Calculations on the (101) Co5Si surface in P4/mmm, tetragonal (t_film = 7.4 Å) with PET-OMat-S (machine-learned potential) yield a specific surface energy of 2.29 J/m^2.
Calculations on TaRh2 in Pnma, orthorhombic with r²SCAN-L yield a DOS near EF (about ±0.4 eV) of 0.568 states/eV per atom.
Calculations on the (110) Pd2AuCu3 surface in P4/mmm, tetragonal (t_film = 4.3 Å) with DFT-HSE06 yield a workfunction of 4.99 eV.
With BEEF-vdW, we obtain for Ta2Ni2GeSi in Pmc21 a DOS near EF (about ±0.4 eV) of 0.559 states/eV per atom.
With DFT-HSE06, we obtain for the (10-11) MgZn2N2 surface in P-3m1, trigonal (t_film = 7.7 Å) an E_vac − E_VBM of 4.42 eV.
With optB88-vdW, we obtain for a neutral W vacancy (next to 4 S and 2 Se) in NbW4S8Se2 in Cm (30-atom cell) a DOS near EF (about ±0.4 eV) of 0.361 states/eV per atom.
Calculations on a neutral Al monovacancy in LaMn2Al2C in P4/mmm, tetragonal (24 atoms per supercell) with DFT-r2SCAN yield an average displacement of first-nearest-neighbor atoms away from the defect site of 0.000 Å and a largest host-atom relaxation distance of 0.134 Å.
With DFT-HSE06, we obtain for the (11-20) InBP2 surface in P3m1, trigonal (t_film = 3.6 Å) a theoretical electronic band gap of 1.58 eV.